Formula	Space group	Case	Functional	Result
cobalt (Co)	P63/mmc, No. 194	cleavage fracture on a (0001) plane decorated with Sb_Co substitutional defects, Γ_Sb = 4.78 nm⁻² (1 per 4 primitive 2D cells), cell charge q = 0, cleaved between atomic planes spaced by 1.98 Å	PBEsol	energy per unit area to pull the two half-crystals rigidly apart by 2.2 Å 3.718 J/m2; decohesion energy for complete rigid separation 3.967 J/m2
ruthenium (Ru)	Fm-3m, No. 225	brittle cleavage parallel to the (110) crystallographic plane, cut across the 1.34 Å interlayer gap	r²SCAN	energy per unit area to pull the two half-crystals rigidly apart by 0.15 Å 0.180 J/m2; energy per unit area to pull the two half-crystals rigidly apart by 0.3 Å 0.603 J/m2; energy per unit area to pull the two half-crystals rigidly apart by 0.45 Å 1.139 J/m2; energy per unit area to pull the two half-crystals rigidly apart by 0.55 Å 1.521 J/m2; energy per unit area to pull the two half-crystals rigidly apart by 0.6 Å 1.712 J/m2; energy per unit area to pull the two half-crystals rigidly apart by 0.8 Å 2.457 J/m2